Q: What does PBE give for GeNiP2 (Immm, no. 71)?
A: The density is 5.02 g/cm³, the energy above competing phases is 118 meV/atom, the cohesive energy is 4.05 eV/atom and the states at Fermi level is 0.35 per eV per atom.

Task: estimate the r2SCAN result for Co3GeSi2 (P3, no. 143).
Answer: density 7.69 g/cm³, energy above competing phases 51 meV/atom, cohesive energy 4.87 eV/atom and states at Fermi level 0.18 per eV per atom

Task: estimate the r2SCAN+rVV10 result for BaFeCu5As2 (Pmm2).
Answer: density 7.17 g/cm³, energy above competing phases 50 meV/atom, cohesive energy 4.09 eV/atom and states at Fermi level 0.21 per eV per atom

Q: What does r2SCAN+U+rVV10 give for F6Hg3MnS2 (P-3m1, no. 164)?
A: The density is 6.54 g/cm³ and the energy above competing phases is 50 meV/atom.

Task: estimate the r2SCAN result for Ca5CdCu2 (I4/mcm, no. 140).
Answer: density 3.18 g/cm³, energy above competing phases -10 meV/atom, cohesive energy 2.58 eV/atom and states at Fermi level 0.65 per eV per atom

Q: What does r2SCAN+U give for MgO3V2 (P63/mcm, no. 193)?
A: The density is 4.91 g/cm³ and the energy above competing phases is 75 meV/atom.

Task: estimate the r2SCAN+rVV10 result for Cl7CuMo2 (P-1, no. 2).
Answer: density 3.87 g/cm³ and cohesive energy 3.65 eV/atom

Task: estimate the PBE result for Na3TaS4 (Cmc21).
Answer: density 3.28 g/cm³, energy above competing phases 23 meV/atom and cohesive energy 4.09 eV/atom

Task: estimate the r2SCAN+rVV10 result for Th2I5BrCl2 (P1).
Answer: density 5.89 g/cm³, energy above competing phases 36 meV/atom and cohesive energy 4.14 eV/atom

Q: What does PBE give for Al2La3O5Si2 (Cmmm, no. 65)?
A: The density is 5.87 g/cm³, the energy above competing phases is 114 meV/atom, the cohesive energy is 6.06 eV/atom and the states at Fermi level is 0.16 per eV per atom.

Task: estimate the r2SCAN+rVV10 result for FeSbS (P21/c).
Answer: density 7.13 g/cm³, energy above competing phases 59 meV/atom and cohesive energy 3.89 eV/atom
In the lab, it shows a density of 6.978 g/cm³ (gudmundite, 298 K, X-ray diffraction).

Task: estimate the r2SCAN+rVV10 result for Cl3CsRh (Pm-3m, no. 221).
Answer: density 4.74 g/cm³, energy above competing phases 151 meV/atom, cohesive energy 3.46 eV/atom and states at Fermi level 0.13 per eV per atom

Task: estimate the PBE result for aluminum metaborate (P63/mmc, no. 194).
Answer: density 2.20 g/cm³, energy above competing phases 39 meV/atom and cohesive energy 6.59 eV/atom

Q: What does PBE give for AlCa2LiSn2 (P21/m, no. 11) (nonmagnetic calculation)?
A: The density is 3.87 g/cm³, the cohesive energy is 3.06 eV/atom and the states at Fermi level is 0.18 per eV per atom.

Q: What does r2SCAN+rVV10 give for TlBiO2 (C2/c)?
A: The density is 9.05 g/cm³, the energy above competing phases is 31 meV/atom and the cohesive energy is 3.73 eV/atom.

Q: What does r2SCAN+rVV10 give for KTl5S3 (Pnma)?
A: The density is 7.24 g/cm³, the energy above competing phases is 7 meV/atom and the cohesive energy is 3.00 eV/atom.

Task: estimate the PBE result for C15 Ir2Sc (Fd-3m, no. 227).
Answer: density 14.06 g/cm³, energy above competing phases -5 meV/atom, cohesive energy 7.01 eV/atom and states at Fermi level 0.66 per eV per atom

Task: estimate the PBE result for Pd2Al (Pnma).
Answer: density 9.02 g/cm³, energy above competing phases -28 meV/atom, cohesive energy 4.44 eV/atom and states at Fermi level 0.41 per eV per atom
When it is measured, the density is 9.339 g/cm³ (X-ray).

Q: What does r2SCAN give for ClLi7N2 (R-3m, no. 166)?
A: The density is 1.58 g/cm³, the energy above competing phases is 1 meV/atom and the cohesive energy is 2.97 eV/atom.

Task: estimate the PBE result for D8m pentavanadium trisilicide.
Answer: density 5.39 g/cm³, energy above competing phases -74 meV/atom, cohesive energy 5.66 eV/atom and states at Fermi level 0.65 per eV per atom
In the lab, it shows a density of 5.3 g/cm³ (D8m).

Q: What does r2SCAN give for Mo2Si3Ti3 (P63/mcm, no. 193)?
A: The density is 5.79 g/cm³, the energy above competing phases is 39 meV/atom, the cohesive energy is 5.59 eV/atom and the states at Fermi level is 0.43 per eV per atom.

Q: What does r2SCAN+rVV10 give for YHSe (P-6m2)?
A: The density is 5.66 g/cm³ and the energy above competing phases is -144 meV/atom.

Task: estimate the r2SCAN result for TiAg2Au (P4/nmm).
Answer: density 11.18 g/cm³, energy above competing phases 49 meV/atom, cohesive energy 3.65 eV/atom and states at Fermi level 0.39 per eV per atom

Task: estimate the r2SCAN+rVV10 result for BrIPdSe (P-1, no. 2).
Answer: density 5.90 g/cm³, energy above competing phases 33 meV/atom and cohesive energy 2.79 eV/atom

Task: estimate the r2SCAN+rVV10 result for Au3KS2 (P-3m1, no. 164).
Answer: density 7.55 g/cm³, energy above competing phases 27 meV/atom and cohesive energy 3.52 eV/atom

Q: What does PBE give for manganese(III) oxychloride (Pmmn, no. 59)?
A: The density is 3.17 g/cm³, the energy above competing phases is 49 meV/atom, the cohesive energy is 4.17 eV/atom and the states at Fermi level is 0.36 per eV per atom.

Q: What does r2SCAN give for NaCaPt2Cd (Pmmm)?
A: The density is 8.70 g/cm³, the cohesive energy is 3.74 eV/atom and the states at Fermi level is 0.28 per eV per atom.

Task: estimate the r2SCAN+U result for BaFe4O8Ra (P-4, no. 81).
Answer: density 4.79 g/cm³ and energy above competing phases 54 meV/atom

Task: estimate the r2SCAN result for Y3Pt4Si4 (Immm).
Answer: density 9.44 g/cm³, energy above competing phases 14 meV/atom, cohesive energy 6.11 eV/atom and states at Fermi level 0.58 per eV per atom

Task: estimate the PBE result for L12 MnPt3.
Answer: density 17.56 g/cm³, energy above competing phases -49 meV/atom, cohesive energy 5.47 eV/atom and states at Fermi level 0.78 per eV per atom

Q: What does r2SCAN+rVV10 give for Li5Ho3(CN2)7 (C2/m)?
A: The density is 3.68 g/cm³ and the energy above competing phases is 35 meV/atom.

Task: estimate the r2SCAN+U result for Li6Mn5O12 (P-31m, no. 162).
Answer: density 3.86 g/cm³ and energy above competing phases 97 meV/atom